DFT results

Measurements on SnMg2S4 (Pnma) find a density of 3.237 g/cm³ (orthorhombic, single crystal, calculated from X-ray cell).
Task: estimate the r2SCAN+rVV10 result for olivine-type SnMg2S4.
Answer: density 3.25 g/cc, energy relative to competing phases 20 meV per atom and cohesive energy 3.95 eV atom⁻¹

Q: What does Boltzmann equation in r2SCAN give for Cd6PbO8 (space group Fm-3m, No. 225)?
A: The relative coherence contribution to the lattice thermal conductivity at room temperature (BTE, r2SCAN) is 12.05 %, the ratio of κ_L in the most conductive direction to that in the least conductive at room temperature (Boltzmann transport, r²SCAN) is 1.00, the smallest principal value of the lattice thermal conductivity tensor at room temperature calculated with the r²SCAN functional is 3.76 W m-1 K-1, the average phonon broadening relative to mode frequency at room temperature from the BTE with the r2SCAN functional is 6.28 % and the BTE-calculated mean phonon thermal conductivity κ_ph at room temperature using the r²SCAN functional is 3.76 W m-1 K-1.

Q: What does r2SCAN+rVV10, quasi-harmonic to first order give for InSc3O (space group Pm-3m, No. 221)?
A: The average linear CTE at room temperature (r2SCAN) is 11.4 ppm/K, the average linear thermal expansion coefficient from 300 to 1000 K calculated with r2SCAN is 12.7 ppm/K, the r2SCAN Grüneisen parameter γ at room temperature is 1.64 and the r2SCAN thermal pressure coefficient at room temperature is 3.57 MPa/K.

Q: What does r2SCAN+rVV10 give for BiAsTeSe2 (space group R3m, No. 160)?
A: The formation enthalpy is -0.23 eV atom⁻¹.

Q: What does r2SCAN+rVV10 give for AlCd2AgS4 (space group Pmn21, No. 31)?
A: The magnetization M is 0.00 Bohr magnetons per atom.

Task: estimate the r2SCAN meta-GGA result for PdNi7Si8 (space group P-1, No. 2).
Answer: formation enthalpy -0.46 eV atom⁻¹

Q: What does r2SCAN+rVV10, with independent particles give for La3B2N4 (space group Immm, No. 71)?
A: The imaginary refractive index k of the film at 365 nm is 0.81 and the film n at 365 nm is 2.68.

Task: estimate the r2SCAN+rVV10 result for BaAu2GeSe4 (space group C2221) (remark: without LO-TO splitting).
Answer: top zone-centre optical mode 274 cm-1

Task: estimate the r2SCAN meta-GGA result for BiZrSc (space group I4/mmm, No. 139).
Answer: magnetization M 0.00 Bohr magnetons per atom

Task: estimate the r2SCAN meta-GGA result for the (10-1) AlInCu2Se2S2 surface (space group C2, No. 5).
Answer: E_surf 0.78 J m⁻²

Q: What does r2SCAN+rVV10 give for PtLaBa2 (space group P4/nmm, No. 129) (remark: the magnetic order is undecided)?
A: The magnetization M is 0.03 Bohr magnetons per atom.

Q: What does DFT (PBEsol) give for the (11-23) Ga3NiHf2 surface (space group R-3m, No. 166) (NSP calculation)?
A: The E_surf is 1.81 J m⁻².

Task: estimate the HSE06 hybrid DFT result for Zn3MgSe4 (space group I-42m, No. 121).
Answer: calculated E_g^dir 2.68 eV and calculated SOC-corrected band gap 2.54 eV

Q: What does Boltzmann equation in r2SCAN, with In's mass set to 45 give for InSc2O (space group P63/mmc, No. 194) (temperature: 300, mass of: In, mass: 45.0) (remark: without scattering by electrons; metallic, and in good metals electrons carry most of the heat; the lattice part leaves out scattering by electrons, so may be too high)?
A: The b-axis lattice thermal conductivity at room temperature (BTE, r2SCAN) with the atomic mass of one element changed is 15.81 W m-1 K-1 and the r²SCAN Boltzmann transport lattice thermal conductivity κ_lat along c at room temperature with an artificial mass for one element is 10.43 W m-1 K-1.

Q: What does r2SCANh give for thortveitite-type In2Si2O7?
A: The formation enthalpy is -2.53 eV atom⁻¹.

Q: What does r2SCAN meta-GGA give for Mn3Pd3Au2 (space group Cmmm)?
A: The shear modulus is 58 GPa and the modulus of elasticity in tension is 154 GPa.

Task: estimate the r2SCAN meta-GGA result for the (100) Al2Hf3 surface (space group P42/mnm, No. 136).
Answer: E_surf 2.00 J m⁻²

Task: estimate the r2SCAN+rVV10 result for NdNi2Si2 (space group I4/mmm) (remark: 4f moments left out).
Answer: magnetization M 0.00 Bohr magnetons per atom

Task: estimate the r2SCAN+rVV10 result for Tl4LiF5 (space group P-1, No. 2).
Answer: magnetization M 0.00 Bohr magnetons per atom

Task: estimate the r2SCAN meta-GGA result for the (01-15) Co4Fe3Ge surface (space group R-3m, No. 166).
Answer: E_surf 2.41 J m⁻²

Experimentally, ZnCu2GeS4 (phase not stated) has a refractive index of 2.65 (at 886 nm, at photon energy 1.4 eV).
Q: What does r2SCAN with independent particles and HSE06's gap, at long wavelengths give for stannite ZnCu2GeS4 (space group I-42m, No. 121)?
A: The long-wavelength birefringence in the independent-particle approximation is 0.121 and the n(0) (IPA) is 2.62.

Task: estimate the r2SCAN meta-GGA result for the (20-21) InAuO2 surface (space group P63/mmc, No. 194) (remark: may be polar).
Answer: E_surf 1.06 J m⁻²

Experimentally, SnS2 (P-3m1) has a band gap of 2.2 eV (n-type).
Task: estimate the G₀W₀@r2SCAN result for 1T-SnS2.
Answer: electron energy at the onset of rapid impact ionization from G0W0 4.89 eV, calculated G₀W₀ QP energy gap taken as input to the ionization rates 2.59 eV, G0W0 onset energy for rapid impact ionization by hot holes 3.4 eV and G0W0 electron lifetime at 15 eV above the CBM 0.62 fs

Task: estimate the HSE06, with r2SCAN's spin-orbit correction result for Sr4CaO5 (space group I4/m) (wavelength: 193, thickness: 2000, diameter: 50, bias: 3, gap: HSE06, bands: semilocal).
Answer: calculated photodiode band gap 4.87 eV